Computed values

[r2SCAN] SrRh4B (space group P6/mmm, hexagonal): cell volume per atom = 16 Å3/atom
[r2SCAN] ordered Ta0.5Nb1.5P3O12 (space group R3, rhombohedral): cell volume per atom = 14 Å3/atom
[r2SCAN+rVV10] Tl3Pb2US6 (space group C2/m, monoclinic): cell volume per atom = 27 Å3/atom
[r2SCAN] Y6PtSn2 (space group P-62m): cell volume per atom = 28 Å3/atom
[r2SCAN] V4Co5As5 (space group I-4): cell volume per atom = 14 Å3/atom
[r2SCAN] SrCu3Si (space group Imma, orthorhombic): cell volume per atom = 18 Å3/atom
[r2SCAN] VCoRhGa (space group F-43m, cubic): cell volume per atom = 13 Å3/atom
[r2SCAN] BaAuGa2Sn (space group Imm2): cell volume per atom = 24 Å3/atom
[r2SCAN] Ba9In3N2 (space group P-3m1, trigonal): cell volume per atom = 39 Å3/atom
[r2SCAN+rVV10] Cs2UAsSe6 (space group P-3m1): cell volume per atom = 31 Å3/atom
[r2SCAN] CoIrGe4 (space group P4/mmm, tetragonal): cell volume per atom = 16 Å3/atom
[r2SCAN] Na3Zn2SbO6 (space group C2/m, monoclinic): cell volume per atom = 11 Å3/atom